Simulation summary

r2SCAN+rVV10 with HSE06 band edges run on Fm-3m ThN(111) on Pmn21 Cu2HgSiS4(010) (remark: this method failed a lab check: a barrier's change between two metals on one substrate) finished: n-type SBH = 0.879 eV, p-type SBH = 0.762 eV
r2SCAN+rVV10 run on Fm-3m KI(100) on Pm-3m CsPbF3(100) finished: interfacial work of separation = 0.364 J/m^2, d_min (film–substrate) = 2.72 angstrom, dipole potential step across the interface = 1.45 eV
r2SCAN+rVV10 run on NaBr(100) [Fm-3m] grown on BaS3(100) [P-42_1m] finished: interfacial work of separation = 0.337 J/m^2, d_min (film–substrate) = 2.70 angstrom, dipole potential step across the interface = -0.444 eV
r2SCAN+rVV10 run on P63/mmc Ru(10-10) on C2/m SrBi2O4(100) (remark: this method failed a lab check: work of separation) finished: interfacial work of separation = 1.08 J/m^2
r2SCAN+rVV10 with HSE06 band edges run on GaP(111)B [F-43m]/Th3N4(0001) [R-3m] finished: hole barrier from GaP into Th3N4 = 0.145 eV, electron barrier from Th3N4 into GaP = 0.123 eV
r2SCAN+rVV10 with HSE06 band edges run on KI(110) [Fm-3m]/SrCuAs(10-10) [P6_3/mmc] finished: hole barrier from KI into SrCuAs = -3.53 eV, electron barrier from SrCuAs into KI = 0.653 eV
r2SCAN with HSE06 band edges run on La on HfO2 (remark: a learned potential made the glass; doubtful) finished: p-type SBH = 4.65 eV
r2SCAN+rVV10 with HSE06 band edges run on Cs2PtCl6(110) [Fm-3m]/CaPtO3(110) [Cmcm] finished: hole barrier from Cs2PtCl6 into CaPtO3 = -1.58 eV, electron barrier from CaPtO3 into Cs2PtCl6 = -1.54 eV
r2SCAN+rVV10 run on Co(111) [Fm-3m] grown on B(10-11) [R-3m] (remark: this method failed a lab check: work of separation) finished: interfacial work of separation = 4.42 J/m^2
r2SCAN+rVV10 run on HoTl(100) [Pm-3m] grown on SrO(100) [Fm-3m] finished: d_min (film–substrate) = 2.23 angstrom, dipole potential step across the interface = 3.59 eV
r2SCAN run on MoSn on Al2O3 (remark: a learned potential made the glass; this method failed a lab check: effective work function on HfO₂) finished: gate electrode EWF = 4.36 eV
r2SCAN run on CdSe(0001)/Pt2Ge interface finished: areal energy density of the interface = 0.910 J/m^2